Calculations on an O atom (bonded to 1 In and 2 Ga; 2.68 Å from the defect) at interstitial H (charge -1; as H on metal; nearest metals In at 1.8 Å, Ga at 1.9 Å, Ga at 2.5 Å, Ga at 2.8 Å and In at 3.8 Å) in amorphous InGaZnO4 (cooled at 3 K/ps) with LAK on r2SCAN geometries (remark: such values missed their lab check; a learned potential made the glass; usually not the lowest form at this charge; includes a lasting rearrangement of the glass) yield a C_Q (e²qQ/h) of ¹⁷O of 4.83 MHz.
With PBEsol on r2SCAN+rVV10 geometries, we obtain for a free-standing (001) film of 6 cation layers cut from tetragonal (P42/nmc) HfO2 (indexed on a 3.6 × 3.6 × 5.2 Å cell, at +3% biaxial strain, bare, held to its symmetry) (remark: not checked against measurements) an excess energy of the equally strained parent bulk over the zero-strain bulk monoclinic polymorph (P21/c) of 240.7 meV per cation.
Calculations on an O atom (bonded to 1 In, 2 Ga and 1 Zn; to 1 In and 2 Ga without the defect; 3.95 Å from the defect) at an O vacancy holding one H (charge +1; as H on metal; the missing O was bonded to 1 In, 1 Ga and 1 Zn; nearest metals Ga at 1.7 Å, Zn at 1.9 Å, In at 2.9 Å, Zn at 3.5 Å and Ga at 3.5 Å) in amorphous multicomponent oxide with In, Ga and Zn cations in a mole ratio of 1:2:1 with r2SCAN meta-GGA (remark: not checked against measurements; a learned potential made the glass; includes a lasting rearrangement of the glass; without the cell's charged background, about 0.2 eV higher per unit of positive charge; with the core hole its sign may differ) yield an initial-state O 1s core-level shift (CLS) from the mean O binding energy in the defect-free film of 0.27 eV and a defect-induced initial-state shift in the O 1s binding energy of the same atom of 0.14 eV.
With r2SCAN ΔSCF on r2SCAN+rVV10 geometries, we obtain for a C atom (bonded to 2 C and N) of intact adsorbed aniline on TiSi<sub>2</sub>(001) (Strukturbericht C54, clean surface) (adsorbed at a surface density of 0.64 × 10¹⁴ per cm²) (remark: its lab check passed, but had no case like this; the thin slab distorts; the surface is metastable, as it has a lower form; a bond of the surface opens) a binding energy of the C 1s photoemission line (zero at the Fermi level, calibrated using one measured line) of 285.99 eV.
With r2SCAN-D4//ωB97X-D3(BJ), we obtain for the gas-phase electron-impact dissociative ionization MoHF<sub>2</sub> + e⁻ → F⁺ + MoHF + 2e⁻ (remark: not checked against measurements) a thermodynamic energy threshold E<sub>thr</sub> at 0 K of 22.89 eV.
Calculations on the reaction Al(CH3)(Cp)* → Al(CH3)* + (Cp)* on Al/Rh-terminated RhAl(110) with harmonic transition-state theory on RPBE//rev-vdW-DF2 yield a log10 k<sub>fwd</sub> (s⁻¹) at 200 °C of 11.4, a log10 k<sub>fwd</sub> (s⁻¹) at 300 °C of 11.7, a log10 k<sub>fwd</sub> (s⁻¹) at 400 °C of 12.0 and a log10 of the reverse rate coefficient in s⁻¹ per surface site at 300 °C, for unit coverages of the reacting species of 8.6.
Calculations on the reaction CH3CO* → CH3* + CO* on Ru(0001) with optB88-vdW//rev-vdW-DF2 (remark: not checked against measurements) yield an energy of reaction with all species adsorbed separately of -0.60 eV.
Calculations on the reaction O-H* + MoOCl4 → O-MoOCl3* + HCl at a full inhibitor layer of aniline (bound by aniline + OH* → C6H6N* + H2O; 4.5 per nm²), less one molecule per cell, on amorphous Al2O3 with 7.2 OH per nm² (1.11 nm² cell) with r2SCAN+rVV10 (remark: not checked against measurements; from a constrained structure, not a true saddle; one patch of a glass that a learned potential made; the slab has a lower form; the true top may be higher) yield a transition-state energy relative to the separated reactants of 0.64 eV, an activation barrier relative to the adsorbed state of 1.89 eV and a change in transition-state energy due to the inhibitor (inhibited − uninhibited, most favorable site on each) of 1.91 eV.
Calculations on the reactant complex of the gas-phase abstraction Ru(dmbd)(CO)3 + NH2 → Ru(CH3C(CH2)C(CH2)CH2)(CO)3 + NH3 (doublet; dmbd: 2,3-dimethylbutadiene) with ωB97M-V//ωB97X-D3(BJ) (remark: not checked against measurements) yield a relative enthalpy ΔH at 298 K (isolated reactants taken as zero) of -12.3 kJ mol⁻¹.
With scalar-relativistic Hartree-Fock, we obtain for a pair of neutral Cr and Tl atoms in vacuum (lowest electronic state found, relative to the separated-atom limit) (remark: not checked against measurements; lacks spin-orbit coupling, which matters here) an E<sub>int</sub> at R = 1 Å of 187.0 eV, an E<sub>int</sub> at R = 1.1 Å of 125.7 eV, an E<sub>int</sub> at R = 1.2 Å of 85.53 eV, an E<sub>int</sub> at R = 1.3 Å of 58.14 eV, an E<sub>int</sub> at R = 1.4 Å of 39.91 eV and an E<sub>int</sub> at R = 1.5 Å of 27.55 eV.
Calculations on a Cl atom (bonded to Al) of intact adsorbed AlCl3 on (101) face of alpha-cristobalite SiO<sub>2</sub> carrying 4.9 hydroxyls per square nanometre as single silanols (adsorbed at a surface density of 0.61 × 10¹⁴ per cm²) with r2SCAN ΔSCF on r2SCAN+rVV10 geometries (remark: its lab check passed, but had no case like this) yield a Cl 2p3/2 BE (vs. E<sub>vac</sub> of the adsorbate-free surface, one-point calibration to experiment) of 204.75 eV.
With TASK, we obtain for an O vacancy near the interface of SiO2 on Si(001) under 1.5% biaxial tension (within a-SiO<sub>2</sub>, 2.7 Å beyond interface 1, first shell of 2 Si) (remark: one site in one model; one charge is only metastable; not converged with the cell's size; the same calculation in HSE06 missed its lab check) a (+2/+1) charge transition level above the Si VBM of -0.33 eV and a (+2/0) charge transition level above the Si VBM of -1.99 eV.